Si(100)-(2×1), with one OH and one H on each dimer, and every OH on the same side of the row, C atom (in a molecule with no bond to the surface; bonded to H, O and C) of intact adsorbed benzaldehyde, coverage 0.85 per nm² by r2SCAN on r2SCAN+rVV10 geometries (remark: the surface is metastable, as it has a lower form; at best metastable, as a reacted form is lower; less sure, as electrons probably drifted into a level that the hole pulls down; a charge-transfer final state, so the main line may lie higher) → Bader charge on C in the core-hole state, including the charge of the hole -0.23 e, extra electrons in the adsorbate's Bader volumes with the core hole relative to the ground state (overestimate of charge transfer) 0.63
hydroxylated hexagonal La2O3(0001), with 10.0 OH per nm², C atom (in C7H11HfN; bonded to H, 2 C and Hf; one of 5 alike) of the adsorbed product of the step O-H* + O-Hf(C5H5)(NMe2)2* → (O)2Hf(C5H5)(NMe2)* + HNMe2 (earlier: HfCp(NMe2)3 binds at O-H and loses NMe2 as HNMe2), coverage 0.83 per nm² by PBEsol ΔSCF on r2SCAN+rVV10 geometries (remark: its lab check passed, but had no case like this; one of several forms of this termination; the surface is metastable, as it has a lower form; the product may have lower forms; a little less sure, as it converged slowly) → E_B(C 1s) (adsorbate-free surface E_vac = 0, calibrated to one experimental line) 288.79 eV